Computed values

compound & symmetry & case & theory & remark & result \\
\hline
MgAs$_{4}$ & P4$_{1}$2$_{1}$2 & carbon at the arsenic position, 8b (0.07, 0.68, 0.8) & r2SCAN with HSE06 band edges & - & zero-phonon line for electron capture in charge state 0 1.01 eV; structural relaxation energy after a defect of charge 0 captures an electron 0.67 eV; average phonon energy ⟨ħω⟩ for electron trapping at a defect of charge 0 12 meV; lower limit of the Huang-Rhys parameter for electron capture at q = 0 54.9; classical ΔE$_{b}$ for nonradiative electron capture at charge 0 0.04 eV \\
TiSnO4 & Cm & Nb on Ti's site, site 2a at 0.34 0 0.82 & r2SCAN with HSE06 band edges & further charges may be stable & zero-phonon line (ZPL) for hole capture at q = 0 3.04 eV; reorganization energy for hole capture by the q = 0 defect 0.75 eV; average vibrational quantum for hole capture by a center of charge 0 74 meV; Huang–Rhys factor S (lower bound, hole capture, q = 0) 10.1; classical energy barrier for hole capture by multiphonon emission at charge 0 1.74 eV; luminescence band maximum for radiative capture of a hole by the defect with charge 0 2.29 eV \\
Ca2HfO4 & Pbam & interstitial O & r2SCAN with HSE06 band edges & further charges may be stable & zero-phonon line for electron capture in charge state -1 3.17 eV; structural relaxation energy after a defect of charge -1 captures an electron 1.54 eV; average phonon energy ⟨ħω⟩ for electron trapping at a defect of charge -1 60 meV; lower limit of the Huang-Rhys parameter for electron capture at q = -1 25.7; classical ΔE$_{b}$ for nonradiative electron capture at charge -1 0.43 eV; peak emission energy E$_{em}$ for electron capture at charge -1 (if radiative) 1.64 eV \\
β-Mg2P2O7 & C2/m & N on O's site, site 2c at 0 0 0.5 & r2SCAN with HSE06 band edges & further charges may be stable & zero-phonon line for electron capture in charge state 0 4.97 eV; structural relaxation energy after a defect of charge 0 captures an electron 1.49 eV; average phonon energy ⟨ħω⟩ for electron trapping at a defect of charge 0 96 meV; lower limit of the Huang-Rhys parameter for electron capture at q = 0 15.6; classical ΔE$_{b}$ for nonradiative electron capture at charge 0 2.02 eV; peak emission energy E$_{em}$ for electron capture at charge 0 (if radiative) 3.48 eV \\